DFT results

When PdLi2Se2 [Immm] is calculated with GGA-PBEsol, the atomic volume is 20.7 A^3/atom.